{"compound": "amorphous gallium-zinc oxide (1:5 Ga:Zn)", "system": "Zn atom (bonded to 3 O and 1 H; to 4 O without the defect; 1.88 Å from the defect) at an O vacancy holding two H (charge 0; as two H on metals; the missing O was bonded to 1 Ga and 3 Zn; nearest metals Zn at 1.6 Å, Ga at 2.0 Å, Zn at 2.2 Å, Zn at 2.3 Å and Ga at 3.3 Å)", "method": "HSE06 on r²SCAN geometries", "remark": "such values missed their lab check; a learned potential made the glass", "QCC C_Q for Zn-67 [MHz]": 27.0}